Computed values

Within r²SCAN molecular dynamics, one impact of a neutral 50 eV Ar atom on pristine copper (111) surface (incident at 55° from the normal, on a line that passes 1.26 Å from Cu at the top and 0.38 Å from Cu at the top, slab at 0 K) (remark: one trajectory, not a mean) is found to have a largest depth attained by Ar along the inward normal from the uppermost host atom (negative above it) of -1.21 Å, a minimum projectile–Cu separation during the impact of 1.46 Å and a max. recoil energy (target Cu atoms) of 9.07 eV.
One impact of a neutral 15 eV Ar atom on monolayer hexagonal BN (h-BN), freestanding (incident along the normal, aimed at a point 0.1 Å from the middle of the widest gap between the top atoms, on a line that passes 1.35 Å from N at the top and 1.38 Å from B at the top, slab at 0 K) was studied in r²SCAN molecular dynamics (remark: one trajectory, not a mean), where its largest depth attained by Ar along the inward normal from the uppermost host atom (negative above it) equals -1.10 Å, its minimum projectile–B separation during the impact equals 2.00 Å, its minimum projectile–N separation during the impact equals 2.07 Å, its max. recoil energy (target B atoms) equals 1.11 eV and its max. recoil energy (target N atoms) equals 1.95 eV.
One impact of a neutral 75 eV Ar atom on F/Si(100)-(2×1) (two F per dimer, one on each atom) (incident along the normal, aimed at a point 0.1 Å from the highest atom, which is F, on a line that passes 0.11 Å from F 1.5 Å above the top and 0.60 Å from Si at the top, slab at 0 K) was studied in r²SCAN molecular dynamics (remark: the slab is thin for this impact; one trajectory, not a mean), where its largest depth attained by Ar along the inward normal from the uppermost host atom (negative above it) equals -0.33 Å.
One impact of a neutral 35 eV Ar atom on clean (100) surface of TiN (incident along the normal, aimed at a point 0.1 Å from the highest atom, which is N, on a line that passes 0.10 Å from N at the top and 0.10 Å from Ti 2.2 Å below the top, slab at 0 K) was studied in r²SCAN molecular dynamics (remark: one trajectory, not a mean), where its largest depth attained by Ar along the inward normal from the uppermost host atom (negative above it) equals -0.33 Å, its minimum projectile–N separation during the impact equals 1.49 Å, its minimum projectile–Ti separation during the impact equals 2.14 Å, its max. recoil energy (target Ti atoms) equals 10.01 eV and its max. recoil energy (target N atoms) equals 6.83 eV.
One impact of a neutral 50 eV Ar atom on Si₀.₅Ge₀.₅(100)-p(2×2) (clean, buckled dimers) (incident at 75° from the normal, on a line that passes 1.37 Å from Ge 1.4 Å below the top and 1.78 Å from Si 0.9 Å below the top, slab at 0 K) was studied in r²SCAN molecular dynamics (remark: one trajectory, not a mean), where its largest depth attained by Ar along the inward normal from the uppermost host atom (negative above it) equals 0.25 Å, its minimum projectile–Ge separation during the impact equals 1.91 Å, its minimum projectile–Si separation during the impact equals 2.55 Å, its max. recoil energy (target Si atoms) equals 0.13 eV and its max. recoil energy (target Ge atoms) equals 0.98 eV.
One impact of a neutral 50 eV Ar atom on Mo(110), with half a layer of O in threefold hollows (2×1) (incident along the normal, on a line that passes 0.97 Å from Mo 0.1 Å below the top and 1.70 Å from Mo at the top, slab at 0 K) was studied in PBEsol molecular dynamics (remark: not checked against measurements; one trajectory, not a mean), where its largest depth attained by Ar along the inward normal from the uppermost host atom (negative above it) equals -0.28 Å and its peak slab-atom recoil energy equals 14.35 eV.